Calculated properties

NiSi in Pmmn, +1.12% shear strain between [001] and [010] | WC | DOS near E_F (about ±0.2 eV) 0.280 states/eV per atom | average electron speed at the Fermi level 5.854 10⁵ m/s | strain-induced change in total energy 0.554 meV/atom | shearing stress 1.396 GPa
Ru3Mo4 in I4/mmm | optPBE-vdW | DOS near E_F (about ±0.2 eV) 1.323 states/eV per atom
Ir3Mg4 in R-3m, on the lattice of Ir3In4 | MGGAC | DOS near E_F (about ±0.2 eV) 0.724 states/eV per atom
Al2O in I41/amd, on the lattice of Sc2O | r2SCAN+rVV10 | DOS near E_F (about ±0.2 eV) 0.291 states/eV per atom
Zr4TiSe5 in C2/m | mBEEF | DOS near E_F (about ±0.2 eV) 0.501 states/eV per atom
LaCuZn2Si in Imm2 | PBEsol | DOS near E_F (about ±0.2 eV) 0.375 states/eV per atom
PbSnZn2Se4 in R3m | mBEEF | DOS near E_F (about ±0.2 eV) 0.062 states/eV per atom
Zr3TiBi4 in P3m1 | HSE06 | DOS near E_F (about ±0.2 eV) 0.437 states/eV per atom | G_H 39.30 GPa | VRH-averaged elastic modulus E 103.0 GPa | elastic tensor component C11 116.5 GPa | elastic tensor component C12 70.12 GPa | elastic tensor component C13 79.84 GPa